Simulation summary

hexagonal SrRu2Ga3 [P6/mmm] / PBEsol / formation energy per atom -0.3 eV/atom